First-principles data

clean Si-Co-Si trilayer-terminated CoSi2(111), surface Co atom (bonded to 7 Si, and to C of the adsorbate; 0.6 Å below the adsorbate-free surface's top heavy atom) beside intact adsorbed COS, adsorbed at a surface density of 0.91 × 10¹⁴ per cm² by r²SCAN+rVV10 (remark: at best metastable, as a reacted form is lower) => distance from Co to its nearest bonded Si neighbour 2.29 Å, Co-Si bond length (max) 2.37 Å, Co–C bond length to the adsorbate 1.86 Å